Computed values

Crystal, Symmetry, Method, Remark, Result
tetragonal Sr10CuRu4O20, "I4/m, #87", r2SCAN shifted to the HSE06 gap, -, computed absorption onset relative to the band gap 0.11 eV; energy at which direct absorption first reaches 10 per micrometre 1.13 eV; direct absorption coefficient at 589 nm 19 per μm; ideal solar cell efficiency for a 0.5 μm thick absorber with direct absorption only 24.4 %
tetragonal Pd4Au4In, "I4/mmm, #139", DFT (r2SCAN), -, magnitude of the In quadrupole coupling constant 56.6 MHz; maximum indium nuclear quadrupole resonance (NQR) frequency 9.43 MHz
orthorhombic EuPdGa3, "Cmcm, #63", DFT (r2SCAN), -, second-order elastic constant C44 44.3 GPa; second-order elastic constant C55 64.6 GPa; second-order elastic constant C66 35.7 GPa
orthorhombic KCu2NbS4, "Ama2, #40", DFT (r2SCAN), -, bulk-to-shear modulus ratio 2.17; longitudinal sound velocity vL 3.39 km/s; transverse wave speed cT 1.81 km/s; average speed of sound 2.02 km/s; θD 210 K; minimum lattice thermal conductivity 0.47 W m⁻¹ K⁻¹
monoclinic C18H18O2S2, "P21/c, #14", r2SCAN+rVV10, -, mean atoms-in-molecules (AIM) basin volume for C 10.0 Å^3; mean atoms-in-molecules (AIM) basin volume for H 6.5 Å^3; mean atoms-in-molecules (AIM) basin volume for O 18.0 Å^3; mean atoms-in-molecules (AIM) basin volume for S 26.2 Å^3
C11H5N3O4, P-1, r2SCAN+rVV10, -, mean atoms-in-molecules (AIM) basin volume for C 9.3 Å^3; mean atoms-in-molecules (AIM) basin volume for H 5.5 Å^3; mean atoms-in-molecules (AIM) basin volume for O 14.6 Å^3; mean atoms-in-molecules (AIM) basin volume for N 17.2 Å^3
tetragonal Sr4CaMn2O6S2, "P-4m2, #115", DFT (r2SCAN), -, volume 16.8 Å^3/atom
monoclinic Ca4RhIn, "C2/c, #15", DFT (r2SCAN), -, EFG Vzz (Rh) -13.8 ×10²¹ V/m²; quadrupole asymmetry parameter for rhodium 0.16; EFG Vzz (In) -6.98 ×10²¹ V/m²; quadrupole asymmetry parameter for indium 0.77; magnitude of the In quadrupole coupling constant 130 MHz; maximum indium nuclear quadrupole resonance (NQR) frequency 20.6 MHz
orthorhombic ordered K0.5Li0.5SbS2, "Cmcm, #63", DFT (r2SCAN), -, EFG Vzz (K) 0.72 ×10²¹ V/m²; quadrupole asymmetry parameter for potassium 0.80; magnitude of the K quadrupole coupling constant 1.06 MHz; maximum potassium nuclear quadrupole resonance (NQR) frequency 0.581 MHz; EFG Vzz (Li) -0.103 ×10²¹ V/m²; quadrupole asymmetry parameter for lithium 0.74
Ba4CoOs2O12, R-3m, DFT (r2SCAN), -, ⟨μ_spin(Co)⟩ within atomic spheres 2.65 Bohr magnetons
CsCoF6, C2/m, r2SCAN+U, -, average Bader charge of Cs 0.97 e; average Bader charge of Co 2.13 e; average Bader charge of F -0.52 e
orthorhombic Y3Pd2Ag2, "Cmmm, #65", DFT (r2SCAN), -, mean atoms-in-molecules (AIM) basin volume for Y 16.6 Å^3; mean atoms-in-molecules (AIM) basin volume for Pd 23.4 Å^3; mean atoms-in-molecules (AIM) basin volume for Ag 29.7 Å^3
tetragonal LaIn(AsO4)2, "I-4, #82", r2SCAN shifted to the HSE06 gap, -, static refractive index n(0) 1.94; electronic contribution to the dielectric constant 3.76; refractive index at a wavelength of 589 nm 1.97; birefringence in the long-wavelength limit 0.026; refractive-index anisotropy at 589 nm 0.026; Abbe coefficient 36
triclinic C4H6N2O6, "P-1, #2", r2SCAN+rVV10, -, H–O nearest-neighbor distance 0.97 Å; H–N nearest-neighbor distance 1.03 Å; C–O nearest-neighbor distance 1.21 Å
orthorhombic Cs3Br2F, "Cmcm, #63", r2SCAN+rVV10, -, enthalpy of formation -2.30 eV atom⁻¹
orthorhombic Sr6GaSi2, "Immm, #71", DFT (r2SCAN), -, G-modulus 18.0 GPa; Young's modulus of elasticity 43.5 GPa; Poisson ratio 0.21; crystal density 3.37 g cm⁻³; incompressibility K 24.8 GPa; universal elastic anisotropy (AU) 0.20
orthorhombic EuRhIr, "Imma, #74", DFT (r2SCAN), -, size of the spin moment per europium atom with spin-orbit interaction included 6.65 Bohr magnetons; size of the spin moment per rhodium atom with spin-orbit interaction included 0.27 Bohr magnetons; size of the spin moment per iridium atom with spin-orbit interaction included 0.37 Bohr magnetons; total ms (with SOC) 6.27 μB per formula unit
monoclinic Cs3Sb2(NO3)3F6, "C2/c, #15", DFT (r2SCAN), -, N 2p orbital occupancy per atom 1.8; band center ε_2p − E_VBM of occupied N states -7.72 eV; O 2p orbital occupancy per atom 4.5; band center ε_2p − E_VBM of occupied O states -3.09 eV; F 2p orbital occupancy per atom 5.6; band center ε_2p − E_VBM of occupied F states -3.47 eV
tetragonal PdTl2, "I4/mcm, #140", DFT (r2SCAN), -, density of states at the Fermi level 0.40 per eV per atom
cubic Y3Ni2Al6, "Im-3m, #229", DFT (r2SCAN), -, enthalpy of formation -0.55 eV atom⁻¹
orthorhombic Ag2CdF4, "Cmmm, #65", DFT (r2SCAN), -, Ag 4d orbital occupancy per atom 10; band center ε_4d − E_VBM of occupied Ag states -1.22 eV; Cd 4d orbital occupancy per atom 10; band center ε_4d − E_VBM of occupied Cd states -6.97 eV; F 2p orbital occupancy per atom 5.7; band center ε_2p − E_VBM of occupied F states -3.97 eV
tetragonal LiBiHg2S4, "I-42m, #121", r2SCAN+rVV10, -, volume 25.6 Å^3/atom
hexagonal MgAg6Al, "P-6m2, #187", DFT (r2SCAN), -, ρλ along the worst axis 13.1 ×10⁻¹⁶ Ω m²
trigonal ordered Rb1.5K0.5FeO4, "P-3m1, #164", r2SCAN+U, -, conduction-band effective mass 5.90 m₀
CeMnI6, P-31m, r2SCAN+U+rVV10, -, electron DOS effective mass 22 m₀; effective density of states in the conduction band at 300 K 2.7e+21 cm⁻³; energy of the next same-spin conduction band above the lowest conduction band 0.08 eV; energy of the opposite-spin conduction band minimum above the CBM 0.06 eV; valence-band hole effective mass 1.6 m₀; hole density-of-states effective mass 1.9 m₀
tetragonal Li2La2Sb2O, "I4/mmm, #139", hybrid DFT (HSE06), -, computed Eg (with SOC) 0.00 eV
orthorhombic Sc2TaCo3, "Cmmm, #65", DFT (r2SCAN), -, net magnetic moment μ 0.36 Bohr magnetons per atom
orthorhombic K2ZnSi2O6, "C2221, #20", DFT (r2SCAN), -, magnitude of the Zn quadrupole coupling constant 7.95 MHz; maximum zinc nuclear quadrupole resonance (NQR) frequency 2.34 MHz; EFG Vzz (Si) -3.22 ×10²¹ V/m²; quadrupole asymmetry parameter for silicon 0.43
monoclinic ordered K1.5Li0.5PbO3, "C2/m, #12", DFT (r2SCAN), -, O 2p orbital occupancy per atom 5.0; band center ε_2p − E_VBM of occupied O states -1.09 eV
D019 MoCo3, P63/mmc, DFT (r2SCAN), "metallic, and in good metals electrons carry most of the heat", bulk-to-shear modulus ratio 1.91; longitudinal sound velocity vL 6.31 km/s; transverse wave speed cT 3.51 km/s; average speed of sound 3.90 km/s; θD 515 K; minimum lattice thermal conductivity 1.5 W m⁻¹ K⁻¹
rhombohedral ordered MgTe0.5Se0.5, "R-3m, #166", DFT (r2SCAN), -, conduction-band effective mass 0.27 m₀
Ti2PS10, P21212, r2SCAN+rVV10, -, enthalpy of formation -0.77 eV atom⁻¹